Simulation summary

* MgZnO2 (Pmc21) with Cl on 3.12% of the O sites (1.3×10²¹ cm⁻³), ordered alloy, periodic array of neutral dopants, site beside 2 Mg and 2 Zn, at the undoped r2SCAN lattice, site symmetry m: r2SCAN (remark: not checked against measurements; another form is close in energy, and other methods may prefer it) relative change in the a lattice constant if the cell were allowed to relax 0.746 %, strain along the b lattice vector with the cell unconstrained 0.935 %, strain along the c axis if the cell were allowed to relax 0.645 %, solute lattice expansion coefficient (linear strain per solute number density) 5.86 Å³, theoretical lattice-strain contribution to the doping-induced band gap change -0.073 eV